Within MACE-MPA-0 (machine-learned potential), orthorhombic Ca$_8$Mg$_3$Zn$_3$ (Amm2) is found to have a maximum zone-centre vibrational frequency of the computational cell of 229.2 cm-1 and a mixing enthalpy with respect to I4/mmm Ca$_4$Mg$_3$ and I4/mmm Ca$_4$Zn$_3$ of -8.530 meV atom⁻¹. Within PET-OMAD-S (machine-learned potential), Cu8Si3Ge (I4mm) is found to have a maximum zone-centre vibrational frequency of the computational cell of 339.2 cm-1 and a mixing enthalpy with respect to P4/nmm Cu$_2$Ge and P4/nmm Cu$_2$Si of 4.055 meV atom⁻¹. rhombohedral KO$_3$I was studied in r²SCAN, where its maximum zone-centre vibrational frequency of the computational cell equals 798.0 cm-1. Within GGA-PBEsol, Al2GaInP2Sb2 (Cm) is found to have a maximum zone-centre vibrational frequency of the computational cell of 373.3 cm-1 and a mixing enthalpy with respect to Cm GaAlPSb and Cm InAlPSb of 21.97 meV atom⁻¹. Within PET-OMAD-S+D3(BJ) (machine-learned potential), monoclinic Bi$_2$SeS$_3$ (Cm) is found to have a maximum zone-centre vibrational frequency of the computational cell of 389.1 cm-1 and a mixing enthalpy with respect to C2/m BiSe$_2$ and C2/m BiS$_2$ of 3.570 meV atom⁻¹. Within SevenNet-l3i5 (machine-learned potential), hexagonal LaPrRh$_6$B$_4$ (P6/mmm) is found to have a maximum zone-centre vibrational frequency of the computational cell of 689.7 cm-1 and a mixing enthalpy with respect to P6/mmm PrRh$_3$B$_2$ and P6/mmm LaRh$_3$B$_2$ of 0.152 meV atom⁻¹. triclinic Ti$_5$SiO$_{12}$ (P1) was studied in MACE-MPA-0 (machine-learned potential), where its maximum zone-centre vibrational frequency of the computational cell equals 982.0 cm-1 and its mixing enthalpy with respect to C2/c SiO$_2$ and C2/c TiO$_2$ equals 10.95 meV atom⁻¹. Within MACE-MPA-0 (machine-learned potential), hexagonal Lu$_6$IrTe$_2$ (P$\bar{6}$2m) is found to have a maximum zone-centre vibrational frequency of the computational cell of 129.7 cm-1.